DFT results

According to r2SCAN+rVV10, C5H4F2OS2 (C2/c, monoclinic) has a calculated direct band gap of 3.533 eV.

At the HSE12 level, As2SO2 (C2, monoclinic) (+4.5% biaxial strain parallel to (001)) shows a calculated direct band gap of 4.200 eV.

According to GW (G0W0 from HSE06), Na2Se5 (C2/m, monoclinic) (sheared by +1.5% between the [001] and [010] axes) has a calculated direct band gap of 1.944 eV and a median of the energy distribution of optical transitions of 3.812 eV.

According to SOGGA11-X, OsGa2 (Fddd, orthorhombic) has a calculated direct band gap of 3.324 eV.